With r2SCAN, we obtain for neutral v_S (site 2 of 4) in monoclinic Hf₃VS₈ (#10) (24-atom cell) a density of states within about 0.4 eV of the Fermi energy of 0.356 states/eV per atom, a spin polarisation near the Fermi level of 49.80 %, a total spin moment ms of the cell of 1.434 μ_B and a highest spin magnetic moment among all atomic sites of 1.391 μ_B.
Calculations on monoclinic Pt₅Cu₇ (#12) with r2SCAN yield a density of states within about 0.4 eV of the Fermi energy of 0.612 states/eV per atom.
With LDA, we obtain for orthorhombic AuCl₂ (#64) a density of states within about 0.4 eV of the Fermi energy of 0.538 states/eV per atom.
With SG4, we obtain for Al_Ge (site 3 of 6) in tetragonal SnGe₅ (#115) (1 in 20) a density of states within about 0.4 eV of the Fermi energy of 0.158 states/eV per atom.